Simulation summary

Fe/1H-WS2 monolayer with one upper-face S monovacancy (one Fe atom, no substrate), landing site when arriving from above, periodic 80-atom sheet; r²SCAN+rVV10; highest filled level relative to the vacuum (on the atom's side) -4.78 eV; lowest empty level relative to the vacuum (on the atom's side) -4.16 eV
single Hf atom on Se-deficient freestanding monolayer 1T-PtSe2, with a closest pair of Se atoms removed from the top and bottom surfaces, adsorption minimum, periodically repeated 46-atom sheet; r²SCAN+rVV10 (remark: the spin state depends on the k-mesh); highest filled level relative to the vacuum (on the atom's side) -5.29 eV; lowest empty level relative to the vacuum (on the atom's side) -4.89 eV
single Zn atom on unsupported 1H-phase WSe2 monolayer with one W atom removed, landing site when arriving from above, periodic 80-atom sheet; r²SCAN+rVV10; highest filled level relative to the vacuum (on the atom's side) -5.14 eV; lowest empty level relative to the vacuum (on the atom's side) -4.85 eV
single Zn atom on S-deficient freestanding monolayer 1T-SnS2, with a closest pair of S atoms removed from the top and bottom surfaces, adsorption minimum, periodically repeated 46-atom sheet; r²SCAN+rVV10; highest filled level relative to the vacuum (on the atom's side) -5.98 eV; lowest empty level relative to the vacuum (on the atom's side) -4.96 eV
single Al atom on a pristine 2D GaS sheet, one monolayer thick and freestanding, adsorption minimum, periodically repeated 64-atom sheet; HSE06+rVV10 on r²SCAN+rVV10 geometries; highest filled level relative to the vacuum (on the atom's side) -4.17 eV; lowest empty level relative to the vacuum (on the atom's side) -3.55 eV
single Na atom on suspended 1H-MoS2 monolayer with three S-column vacancies surrounding a single ring, adsorption minimum, periodically repeated 75-atom sheet; r²SCAN+rVV10; highest filled level relative to the vacuum (on the atom's side) -5.27 eV; lowest empty level relative to the vacuum (on the atom's side) -4.74 eV
one Co atom on a free-standing GaSe monolayer missing one Se atom from its upper face, landing site when arriving from above, periodic 63-atom sheet; r²SCAN+rVV10; highest filled level relative to the vacuum (on the atom's side) -5.58 eV; lowest empty level relative to the vacuum (on the atom's side) -3.92 eV
one W atom on a free-standing trigonal-prismatic (1H) WSe2 monolayer with two adjacent Se top-bottom pairs missing, adsorption minimum, periodically repeated 77-atom sheet; HSE06+rVV10 on r²SCAN+rVV10 geometries; highest filled level relative to the vacuum (on the atom's side) -5.26 eV; lowest empty level relative to the vacuum (on the atom's side) -4.10 eV
single Au atom on a pristine 2D GaS sheet, one monolayer thick and freestanding, adsorption minimum, periodically repeated 64-atom sheet; HSE06+rVV10 on r²SCAN+rVV10 geometries; highest filled level relative to the vacuum (on the atom's side) -5.14 eV; lowest empty level relative to the vacuum (on the atom's side) -4.00 eV
one Zn atom on a free-standing trigonal-prismatic (1H) MoS2 monolayer with two adjacent S top-bottom pairs missing, adsorption minimum, periodically repeated 77-atom sheet; r²SCAN+rVV10; highest filled level relative to the vacuum (on the atom's side) -5.72 eV; lowest empty level relative to the vacuum (on the atom's side) -5.06 eV
one Hf atom on suspended single-layer 1H-MoSe2 with two vertically aligned Se vacancies, one per face, adsorption minimum, periodically repeated 79-atom sheet; r²SCAN+rVV10; highest filled level relative to the vacuum (on the atom's side) -5.10 eV; lowest empty level relative to the vacuum (on the atom's side) -4.06 eV
one Al atom on free-standing monolayer 1H-MoS2 with one S vacancy in the upper face, at 4% biaxial tension, where it lands from above, in a periodic sheet of 80 atoms; HSE06+rVV10 on r²SCAN+rVV10 geometries; highest filled level relative to the vacuum (on the atom's side) -6.00 eV; lowest empty level relative to the vacuum (on the atom's side) -5.35 eV